Ti12SnBi3 (space group Pmmm) | r2SCAN | minimum Ti–Ti interatomic distance 2.60 angstrom | distance between the nearest titanium and tin atoms 2.93 angstrom | distance between the nearest titanium and bismuth atoms 2.96 angstrom
Ti4ZnSn (space group Pmmn) | r2SCAN | distance between the nearest titanium and zinc atoms 2.61 angstrom | minimum Ti–Ti interatomic distance 2.64 angstrom | distance between the nearest zinc and tin atoms 2.64 angstrom
Mg3RhPd2Ga3 (space group P-62m) | r2SCAN | distance between the nearest rhodium and gallium atoms 2.57 angstrom | distance between the nearest palladium and gallium atoms 2.65 angstrom | distance between the nearest magnesium and palladium atoms 2.75 angstrom
Tl6PuO12 (space group R-3) | r2SCAN | distance between the nearest plutonium and oxygen atoms 2.02 angstrom | distance between the nearest thallium and oxygen atoms 2.16 angstrom
K2NpCl6 (space group C2/m) | r²SCAN+rVV10 | distance between the nearest neptunium and chlorine atoms 2.60 angstrom | distance between the nearest potassium and chlorine atoms 3.11 angstrom
Cs3PaPu2S6 (space group C2/m) | r²SCAN+rVV10 | distance between the nearest protactinium and sulfur atoms 2.76 angstrom | distance between the nearest plutonium and sulfur atoms 2.85 angstrom | distance between the nearest cesium and sulfur atoms 3.46 angstrom
K5CoPoO2 (space group P4/mmm) | r²SCAN+rVV10 | distance between the nearest cobalt and oxygen atoms 1.74 angstrom | distance between the nearest potassium and oxygen atoms 2.70 angstrom | distance between the nearest potassium and polonium atoms 3.65 angstrom
Zr2Co12Si7 (space group P-6) | r2SCAN | distance between the nearest cobalt and silicon atoms 2.18 angstrom | distance between the nearest zirconium and silicon atoms 2.83 angstrom
RhCuZnGa (space group F-43m) | r2SCAN | distance between the nearest copper and zinc atoms 2.57 angstrom | distance between the nearest rhodium and gallium atoms 2.57 angstrom | distance between the nearest rhodium and zinc atoms 2.57 angstrom
Rb2PaNp2S6 (space group C2/m) | r²SCAN+rVV10 | distance between the nearest protactinium and sulfur atoms 2.74 angstrom | distance between the nearest neptunium and sulfur atoms 2.81 angstrom | distance between the nearest rubidium and sulfur atoms 3.35 angstrom
TiNbCu4 (space group Immm) | r2SCAN | minimum Cu–Cu interatomic distance 2.45 angstrom | distance between the nearest titanium and niobium atoms 2.54 angstrom
Sc6Cu5Zn (space group Cmmm) | r2SCAN | distance between the nearest scandium and copper atoms 2.79 angstrom | distance between the nearest scandium and zinc atoms 2.84 angstrom
PtTeIBr (space group P2_1/m) | r²SCAN+rVV10 | distance between the nearest platinum and tellurium atoms 2.60 angstrom | distance between the nearest platinum and iodine atoms 2.76 angstrom | distance between the nearest tellurium and bromine atoms 3.01 angstrom
C5H11CoNO7S (space group P2_1) | r²SCAN+rVV10 | distance between the nearest hydrogen and oxygen atoms 0.97 angstrom | distance between the nearest nitrogen and hydrogen atoms 1.02 angstrom | distance between the nearest hydrogen and carbon atoms 1.09 angstrom | distance between the nearest carbon and oxygen atoms 1.25 angstrom | distance between the nearest carbon and sulfur atoms 1.81 angstrom | distance between the nearest cobalt and oxygen atoms 2.02 angstrom
CsV5Se8 (space group C2/m) | r2SCAN | distance between the nearest vanadium and selenium atoms 2.45 angstrom | distance between the nearest cesium and selenium atoms 3.63 angstrom
beta-tellurium(I) iodide | r²SCAN+rVV10 | distance between the nearest tellurium and iodine atoms 2.78 angstrom | minimum Te–Te interatomic distance 2.93 angstrom
Mg5Ni3 (space group C2/c) | r2SCAN | distance between the nearest magnesium and nickel atoms 2.54 angstrom | minimum Mg–Mg interatomic distance 2.66 angstrom
C7H6ClNO4S (space group P-1) | r²SCAN+rVV10 | distance between the nearest carbon and hydrogen atoms 1.08 angstrom | distance between the nearest oxygen and nitrogen atoms 1.23 angstrom | minimum C–C interatomic distance 1.38 angstrom | distance between the nearest oxygen and sulfur atoms 1.45 angstrom | distance between the nearest carbon and chlorine atoms 1.71 angstrom
Tl2Cd3Br8 (space group C2/m) | r²SCAN+rVV10 | distance between the nearest cadmium and bromine atoms 2.74 angstrom | distance between the nearest thallium and bromine atoms 3.22 angstrom
V5W6Mo (space group Immm) | r2SCAN | distance between the nearest vanadium and tungsten atoms 2.64 angstrom | distance between the nearest tungsten and molybdenum atoms 2.68 angstrom
Cs2USb2S6 (space group C2/m) | r²SCAN+rVV10 | distance between the nearest uranium and sulfur atoms 2.41 angstrom | distance between the nearest antimony and sulfur atoms 2.42 angstrom | distance between the nearest cesium and sulfur atoms 3.47 angstrom
CsCeBeSe4 (space group P2_1/m) | r²SCAN+rVV10 | distance between the nearest beryllium and selenium atoms 2.17 angstrom | distance between the nearest cerium and selenium atoms 2.78 angstrom | distance between the nearest cesium and selenium atoms 3.44 angstrom
CaMgIn (space group P-62m) | r2SCAN | distance between the nearest magnesium and indium atoms 3.02 angstrom | distance between the nearest calcium and indium atoms 3.26 angstrom
Hf3NiPd2GaAl2 (space group Amm2) | r2SCAN | distance between the nearest nickel and aluminum atoms 2.45 angstrom | distance between the nearest nickel and gallium atoms 2.48 angstrom | distance between the nearest palladium and aluminum atoms 2.70 angstrom | distance between the nearest hafnium and nickel atoms 2.76 angstrom | distance between the nearest hafnium and palladium atoms 2.77 angstrom